{"compound": "gas-phase formation of IrH2F4 and AlH2F from IrHF5 and AlH3 via ligand exchange", "method": "transition-state theory with Eckart tunneling on ωB97M-V//ωB97X-D3(BJ)", "remark": "not checked against measurements; in ωB97M-V at 300 °C it's limited by collisions, so only an upper bound; needs a change of spin, so may be far slower; overstated, as the saddle lies below the reactants; a path in another spin may be far faster; strong spin-orbit coupling is left out", "log10 of the reaction probability per collision at 100 °C, quartet path, high-pressure limit": 0.0, "log10 of the reaction probability per collision at 200 °C, quartet path, high-pressure limit": 0.0, "log10 of the reaction probability per collision at 300 °C, quartet path, high-pressure limit": 0.0, "log10 of the reaction probability per collision at 400 °C, quartet path, high-pressure limit": 0.0}
{"compound": "La_Ti in the TiN(001)–m-HfO2(010)–TiN(001) capacitor stack with 7.5 surplus O per nm²", "system": "in the electrode's outer plane at interface 1, at a site bonded to 5 N + 1 O, 9.4×10¹³ per cm²", "method": "LAK", "remark": "one site in one model; only its sign was checked against measurements", "ΔΦe, positive for increasing effective work function [eV]": -0.02}